DFT results

r²SCAN+rVV10 gives the reaction Si-C + HF → Si-F + H-C of one molecule with one Si-C bond in hydrogenated amorphous silicon carbonitride (SiCN:H) with 39% H (modelled as Si36N22C28H54) (at one 1.89 Å bond picked for a low product, with the attacked Si bonded to 1 H, 1 N and 2 C, and the leaving C to 1 H and 3 Si at angles of 90°, 110° and 146° to the bond, at the transition state) (remark: the glass is a bond-switching model) a ν$_{imag}$ (rest of the glass frozen) of 325 1/cm, a Si–C distance for the scissile bond (attacked to departing atom) of 2.12 Å, a distance from the molecule-derived F to the attacked Si site of 2.12 Å, a distance d(F–H) between the molecule's F and the H being transferred of 1.36 Å and a distance between the leaving-group carbon and the transferring hydrogen of 1.21 Å.